Computed values

AbA-BcB-CaC-AbA-BcB-CaC stacked 6-layer WSe<sub>2</sub>, stacking listed bottom to top, anions in uppercase by rev-vdW-DF2 with spin-orbit coupling (remark: not checked against measurements) => layer-projected weight of the conduction band minimum (CBM) on layer 5 from the bottom 2 %, layer-projected weight of the conduction band minimum (CBM) on layer 6 from the bottom 0.00 %